Calculated properties

Within r2SCAN+rVV10, the Ti(10-10)–1L SnS interface (remark: the sheet didn't stay whole) is found to have a spacing of 1.289 Å.